Crystal & Space group & Case & Theory & Remark & Result \\
\hline
Er-Co-Ga compound ErCoGa5 & P4/mmm, #123 & - & GGA-PBEsol & - & spin polarization near the Fermi level -72.13 %; largest atomic spin magnetic moment 2.509 μ_B \\
Eu-In compound EuIn4 & - & (110)-oriented film, thickness ~9 Å, Sn replacing the outermost In atoms & GGA-PBEsol & - & spin polarization near the Fermi level 47.85 %; largest atomic spin magnetic moment 6.922 μ_B \\
Sc-Co-In compound Sc3CoIn2 & P4/mmm, #123 & - & optB88-vdW & doubtful: a missing or small moment may come from starting with too little spin, or none & spin polarization near the Fermi level -1.71 % \\
Eu2O2S & P-3m1 & (11-20) surface, 3.8 Å film & r2SCAN meta-GGA & - & spin polarization near the Fermi level 100 %; largest atomic spin magnetic moment 6.013 μ_B \\